Computed values

PBE+D3(BJ) run on TaMoS2Se2 in P3m1, no. 156, Cl_S defect (next to 3 Ta), sublattice concentration 1/8 finished: lattice constant a = 3.286 Å, lattice constant c = 12.40 Å, mean distance from the doped site to its 3 nearest neighbours = 2.554 Å, change in volume per atom = 0.196 %